Computed values

TiSi2 (space group Cmcm), dissolved Mn, rich limits set by the pure elements or spontaneous vacancies, ignoring other compounds by RPBE on r2SCAN geometries (remark: not checked against measurements) → equilibrium activation energy for diffusion by the interstitial mechanism, relative to its most stable site (Ti-rich limit) 4.39 eV, equilibrium activation energy for diffusion by the interstitial mechanism, relative to its most stable site (Si-rich limit) 3.84 eV
zirconium silicide (ZrSi2) (space group Cmcm), Cr dissolved, Δμi ≤ 0 and vacancy E_f ≥ 0 as the only bounds on the rich limits, no limits from other compounds by optB86b-vdW on r2SCAN geometries (remark: not checked against measurements) → equilibrium activation energy for diffusion by the interstitial mechanism, relative to its most stable site (Zr-rich limit) 3.65 eV, equilibrium activation energy for diffusion by the interstitial mechanism, relative to its most stable site (Si-rich limit) 3.65 eV
ruthenium silicide (RuSi) (space group Pm-3m), Pt dissolved, Δμi ≤ 0 and vacancy E_f ≥ 0 as the only bounds on the rich limits, no limits from other compounds by RPBE on r2SCAN geometries (remark: not checked against measurements) → equilibrium activation energy for diffusion by the interstitial mechanism, relative to its most stable site (Ru-rich limit) 7.07 eV, equilibrium activation energy for diffusion by the interstitial mechanism, relative to its most stable site (Si-rich limit) 7.54 eV
tantalum silicide (TaSi2) (space group P6222), V dissolved, Δμi ≤ 0 and vacancy E_f ≥ 0 as the only bounds on the rich limits, no limits from other compounds by optB86b-vdW on r2SCAN geometries (remark: not checked against measurements) → equilibrium activation energy for diffusion by the interstitial mechanism, relative to its most stable site (Ta-rich limit) 4.78 eV, equilibrium activation energy for diffusion by the interstitial mechanism, relative to its most stable site (Si-rich limit) 6.14 eV